r²SCAN run on Y6GeP2S3 [C2/m] finished: ρλ figure of merit along the worst transport axis = 24.4 ×10⁻¹⁶ Ω m²
HSE run on Cm2Br5 [P21/m] finished: calculated bandgap = 1.17 eV